Calculations on CaCo2BP (I4mm) with r²SCAN yield an EFG V_zz (Ca) of -1.78 ×10²¹ V/m², a η_Q(Ca) of 0.00, a Ca NQCC (absolute value) of 1.75 MHz, a highest-frequency Ca NQR line of 0.376 MHz, an EFG V_zz (Co) of 2.00 ×10²¹ V/m² and a η_Q(Co) of 0.08. Calculations on orthorhombic V3NiRu2 intermetallic (Cmmm) with r²SCAN yield an EFG V_zz (Ni) of 3.65 ×10²¹ V/m², a η_Q(Ni) of 0.10, a Ni NQCC (absolute value) of 14.3 MHz and a highest-frequency Ni NQR line of 7.16 MHz. Calculations on hexagonal Hf6NiBi2 intermetallic (P-62m) with r²SCAN yield an EFG V_zz (Ni) of 4.09 ×10²¹ V/m², a η_Q(Ni) of 0.00, a Ni NQCC (absolute value) of 16.0 MHz, a highest-frequency Ni NQR line of 8.02 MHz, an EFG V_zz (Bi) of -1.86 ×10²¹ V/m² and a η_Q(Bi) of 0.00. With r²SCAN+rVV10, we obtain for monoclinic S4 Si1 Tl1 Y1 (P21/m) an EFG V_zz (Tl) of 6.41 ×10²¹ V/m², a η_Q(Tl) of 0.15, an EFG V_zz (Y) of 6.63 ×10²¹ V/m², a η_Q(Y) of 0.72, an EFG V_zz (Si) of -1.06 ×10²¹ V/m² and a η_Q(Si) of 0.19.